## CdSeF6 (R-3)
r2SCAN results
m_e* (DOS): 2.5 m_e
conduction-band effective DOS at 300 K: 9.7e+19 cm⁻³
energy separation between the two lowest conduction bands: 1.19 eV
m_h*: 1.9 m_e
density-of-states mass m_d* for holes: 4.9 m_e
effective density of states in the valence band at 300 K: 2.7e+20 cm⁻³

## ScNiGe3 (Cmmm, orthorhombic)
r2SCAN results
⟨ε_2^inter⟩ (800–2500 nm): 27

## Th2Ag (I4/mcm, tetragonal)
r2SCAN results
CIELAB lightness L*: 89
redness (a*): 0.00
b*: 0.00
CIELAB chroma: 0.00

## Ba2ScRuO6 (Fm-3m, cubic)
r²SCAN shifted to the HSE06 gap results
α at 589 nm (direct transitions only): 0.00 per μm
ideal solar cell efficiency for a 0.5 μm thick absorber with direct absorption only: 7.0 %

## NaMgSbCl6 (P-31c, trigonal)
r²SCAN+rVV10 results
mean Bader atomic volume of sodium: 9.5 Å³
mean Bader atomic volume of magnesium: 5.5 Å³
mean Bader atomic volume of antimony: 18.5 Å³
mean Bader atomic volume of chlorine: 32.0 Å³

## Ba5AlIr2O11 (Pnma, orthorhombic)
r2SCAN results
C44: 27.9 GPa
C55: 41.8 GPa
C66: 51.8 GPa

## Ti6PdC4 (Cmcm, orthorhombic)
r2SCAN results
interband imaginary permittivity ε″ at 0.5 eV: 64
interband imaginary permittivity ε″ at 0.75 eV: 50
interband imaginary permittivity ε″ at 1 eV: 38
interband imaginary permittivity ε″ at 1.25 eV: 28
interband imaginary permittivity ε″ at 1.5 eV: 17
interband imaginary permittivity ε″ at 2 eV: 15

## C12H13N3O4 (Cc, monoclinic)
r²SCAN+rVV10 results
m_e*: 21.00 m_e

## Ag2MoO4 (Fd-3m)
r2SCAN results
E_hull: 0.0 meV/atom
cohesive energy: 4.56 eV/atom
crystallographic density D_x: 6.21 g/cm³
measured: density 6.18 g/cm³

## TbMnB4 (Pbam)
r2SCAN results
(ρλ)_max (worst transport axis): 56.1 ×10⁻¹⁶ Ω m²

## KTl4I5 (Immm, orthorhombic)
r²SCAN+rVV10 results
m_e* (DOS): 1.1 m_e
conduction-band effective DOS at 300 K: 3e+19 cm⁻³
energy separation between the two lowest conduction bands: 0.13 eV
m_h*: 0.62 m_e
density-of-states mass m_d* for holes: 1.0 m_e
effective density of states in the valence band at 300 K: 2.5e+19 cm⁻³

## Y2Al2Ge (Cmcm, orthorhombic)
r2SCAN results
N(E_F): 0.49 per eV per atom

## VRh5Ga4 (Cmmm)
r2SCAN results
ΔH_f: -0.7 eV/atom

## Cr3TaS8 (R-3m, rhombohedral)
r2SCAN results
logarithmic volume derivative of the magnetic moment: 0.60
B: 51.0 GPa

## FeAgSn4 (I4/mcm, tetragonal)
r2SCAN results
mean net atomic charge of Fe from Bader analysis: 0.00 e
mean net atomic charge of Ag from Bader analysis: -0.23 e
mean net atomic charge of Sn from Bader analysis: 0.06 e

## iron silicon sulfide (Fe2SiS4) (Pnma, orthorhombic)
r2SCAN results
largest magnetic moment from the spin density integrated over an atomic sphere: 3.39 Bohr magnetons
average spin splitting in the highest 1 eV of occupied states: 0.015 eV
mean spin splitting ⟨ΔE_s⟩ of the empty bands (lowest 1 eV): 0.009 eV
min E(other magnetic orders) − min E(altermagnetic orders): 6.0 meV per magnetic atom

## MnFe3B4 (Pmm2, orthorhombic)
r2SCAN results
ΔH_f: -0.3 eV/atom

## La3SnO6 (R-3, rhombohedral)
r2SCAN results
m_e*: 4.40 m_e

## Y2Ag2USe6 (P-1, triclinic)
r²SCAN+rVV10 results
m_e* (DOS): 2.1 m_e
conduction-band effective DOS at 300 K: 7.7e+19 cm⁻³
energy offset of the next same-spin conduction band: 0.19 eV
energy separation to the opposite-spin conduction band minimum: 0.62 eV
m_h*: 5.3 m_e
density-of-states mass m_d* for holes: 4.8 m_e

## Li2FeSi4O10 (P-1)
r²SCAN+U results
nearest-neighbour Si–O distance: 1.58 Å
nearest-neighbour Fe–O distance: 1.97 Å
nearest-neighbour Li–O distance: 2.00 Å

## Nb12Pd3In (Pmmm, orthorhombic)
r2SCAN results
mean net atomic charge of Nb from Bader analysis: 0.46 e
mean net atomic charge of Pd from Bader analysis: -1.56 e
mean net atomic charge of In from Bader analysis: -0.84 e

## CeHg2Co3F12 (C2/m, monoclinic)
r²SCAN+U results
nearest-neighbour Co–F distance: 2.02 Å
nearest-neighbour Ce–F distance: 2.16 Å
nearest-neighbour Hg–F distance: 2.36 Å

## KBiCl4 (C2/c)
r²SCAN+rVV10 shifted to the HSE06 gap results
energy at which direct absorption first reaches 1 per micrometre: 4.88 eV
theoretical absorption onset relative to the band gap: 0.04 eV
energy at which direct absorption first reaches 10 per micrometre: 4.96 eV
α at 589 nm (direct transitions only): 0.00 per μm
ideal solar cell efficiency for a 0.5 μm thick absorber with direct absorption only: 0.0 %

## Sr2SiF8 (C2/m, monoclinic)
r²SCAN + SOC results
r2SCAN+SOC band gap: 7.59 eV

## Sr2Pt3GeSi4 (P-4m2, tetragonal)
r2SCAN results
atomic volume: 19 Å³ per atom

## Bi12AlO20 (I23, cubic)
r2SCAN results
6s orbital population per Bi atom (occupied states): 1.7
DOS-weighted average of E − E_F over occupied Bi 6s states: -8.06 eV
6p orbital population per Bi atom (occupied states): 1.4
DOS-weighted average of E − E_F over occupied Bi 6p states: -3.33 eV
3p orbital population per Al atom (occupied states): 0.7
DOS-weighted average of E − E_F over occupied Al 3p states: -3.13 eV

## MgInSn (I4mm, tetragonal)
r2SCAN results
atomic volume: 24 Å³ per atom

## CaNpP2 (R-3m)
r2SCAN results
interband imaginary permittivity ε″ at 0.5 eV: 4.7
interband imaginary permittivity ε″ at 0.75 eV: 3.5
interband imaginary permittivity ε″ at 1 eV: 3.8
interband imaginary permittivity ε″ at 1.25 eV: 4.8
interband imaginary permittivity ε″ at 1.5 eV: 6.1
interband imaginary permittivity ε″ at 2 eV: 8.7

## C7H8AgN3O4 (P-1, triclinic)
r²SCAN+rVV10 results
nearest-neighbour Ag–N distance: 2.11 Å
nearest-neighbour Ag–O distance: 2.23 Å

## TiCoPt2 (P4/mmm)
r2SCAN results
CIELAB lightness L*: 83
redness (a*): 0.00
b*: -1
CIELAB chroma: 1

## CuCoIrO6 (P-1)
r²SCAN+U results
(ρλ)_max (worst transport axis): 121 ×10⁻¹⁶ Ω m²

## Rb3FeS3 (Cmce, orthorhombic)
r²SCAN+rVV10 results
crystallographic density D_x: 3.25 g/cm³